DFT results

When a Si-on-P substitution (site 2 of 2) in Al6P2As3Sb [No. 6] (1 in every 8 substituted) is calculated with optB86b-vdW (remark: doubtful: it includes the strain energy of another functional's geometry), the substitution energy is 2.17 eV.

We ran r2SCAN+SOC on a Bi-on-Ta substitution in Ba3Ta4O12 [No. 229] (1 in every 8 substituted) (remark: doubtful: it includes the strain energy of another functional's geometry) and found that its substitution energy is 5.94 eV.

We ran PBEsol+D3(BJ) on a Ga-on-Sn substitution in SnSi5C6 [No. 115] (1 in every 4 substituted) (remark: doubtful: it includes the strain energy of another functional's geometry) and found that its substitution energy is -0.66 eV.

When a S-on-I substitution in antimony selenide iodide (SbSeI) [No. 14] (1 in every 12 substituted) is calculated with rev-vdW-DF2, the substitution energy is 1.48 eV.

We ran HSE06 on a Hg-on-Ga substitution in RuCoGaGe [No. 216] (1 in every 8 substituted) and found that its substitution energy is 2.26 eV.

When a Sr-on-Ba substitution in Ba2Au3SnSb4 [No. 21] (1 in every 6 substituted) is calculated with r2SCAN+rVV10 (remark: doubtful: it includes the strain energy of another functional's geometry), the substitution energy is 0.65 eV.

When a substitutional Cu impurity in 2H-germanium (1 in every 48 substituted) is calculated with r2SCAN, the substitution energy is 1.48 eV.

We ran r2SCAN+rVV10 on a Fe-on-Ti substitution in ordered Zr0.5Ti0.5Te2 [No. 10] (1 in every 4 substituted) and found that its substitution energy is 2.85 eV.

When Y substituting for Cm in CmO2 [Fm-3m] (1 in 8) is calculated with PBEsol, the substitution energy is -0.36 eV.

When an Y-on-Sc substitution (next to 3 Ga, 1 Ni, 4 Ru and 6 Sc) in Sc4Ru2NiGa [No. 166] (1 in every 16 substituted) is calculated with HSE06 (remark: doubtful: it includes the strain energy of another functional's geometry), the substitution energy is 0.73 eV.

We ran PBEsol on a Zn-on-Ag substitution (next to 8 Ag and 4 Au) in AuAg2 [No. 70] (1 in every 16 substituted) and found that its substitution energy is -0.30 eV.

We ran WC on Bi substituting for Mg in BaMgH4 [Cmcm] (1 in 8) (remark: doubtful: it includes the strain energy of another functional's geometry) and found that its substitution energy is 3.70 eV.

When a P-on-C substitution (4-fold site) in SnSi7C2Ge6 [No. 8] (1 in every 6 substituted) is calculated with LDA (remark: doubtful: it includes the strain energy of another functional's geometry), the substitution energy is -1.35 eV.

We ran r2SCAN on a substitutional Sb impurity in alpha-elemental bismuth (1 in every 32 substituted) and found that its substitution energy is 0.01 eV.

We ran HSE06 on a S-on-As substitution (site 6 of 8) in InAl3B4As8 [No. 8] (1 in every 24 substituted) and found that its substitution energy is 1.14 eV.

When an Al-on-Hg substitution in Hg2Zn5Se7 [No. 44] (1 in every 4 substituted) is calculated with LDA (remark: doubtful: it includes the strain energy of another functional's geometry), the substitution energy is -0.38 eV.

We ran HSE06 on Cu substituting for Si in HfNi2Si2 [I4/mmm] (1 in 10) and found that its substitution energy is 2.22 eV.

We ran r2SCAN on Cl substituting for C in C [Fd-3m] (1 in 54) and found that its substitution energy is 15.58 eV.

When an Al-on-Zn substitution in anti-bixbyite trizinc dinitride (1 in every 24 substituted) is calculated with r2SCAN+D4 (remark: doubtful: it includes the strain energy of another functional's geometry), the substitution energy is -1.68 eV.

When a Sn-on-Sb substitution (site 2 of 2) in Y5ScSb6 [No. 12] (1 in every 18 substituted) is calculated with PBEsol, the substitution energy is 1.24 eV.

When a Pd-on-Ni substitution in TaNi [No. 194] (1 in every 18 substituted) is calculated with PBEsol, the substitution energy is 0.22 eV.

When Bi substituting for Pb (site 1 of 3) in Pb5SnTe6 [P-3m1] (1 in 15) is calculated with HSE06 (remark: doubtful: it includes the strain energy of another functional's geometry), the substitution energy is 1.21 eV.

We ran r2SCAN+rVV10 on a Sn-on-Si substitution in β-YPS [No. 12] (1 in every 6 substituted) and found that its substitution energy is 5.22 eV.

When a Si-on-O substitution (next to 1 Sn) in Ruddlesden-Popper dibarium stannate (1 in every 20 substituted) is calculated with HSE06, the substitution energy is 7.92 eV.

We ran PBEsol on In substituting for Mg in SrCa3Mg [Pm-3m] (1 in 6) and found that its substitution energy is -1.10 eV.

When Mn substituting for Rh in KRhTe2 [R-3m] (1 in 7) is calculated with PBEsol, the substitution energy is 0.97 eV.

When a Sr-on-La substitution in Mg9LaY2 [No. 166] (1 in every 4 substituted) is calculated with PBEsol, the substitution energy is -0.02 eV.

When a P-on-O substitution (3-fold site) in fergusonite lutetium orthotantalate [No. 15] (1 in every 16 substituted) is calculated with MACE-MPA-0 (machine-learned potential), the substitution energy is 7.47 eV.

We ran HSE06 on a Se-on-Sb substitution (next to 4 Ga) in GaAlAsSb [No. 156] (1 in every 9 substituted) (remark: doubtful: it includes the strain energy of another functional's geometry) and found that its substitution energy is 0.17 eV.

When a Ge-on-Sn substitution in Cu3Sn2Bi [No. 194] (1 in every 12 substituted) is calculated with SG4 (remark: doubtful: it includes the strain energy of another functional's geometry), the substitution energy is 0.44 eV.

When a Ga-on-Cd substitution in Cd2Zn2SSe3 [No. 38] (1 in every 8 substituted) is calculated with r2SCAN+rVV10, the substitution energy is 1.20 eV.

When a K-on-La substitution (next to 8 Ge and 4 Pt) in La2PtGe3 [No. 25] (1 in every 8 substituted) is calculated with WC (remark: doubtful: it includes the strain energy of another functional's geometry), the substitution energy is 2.46 eV.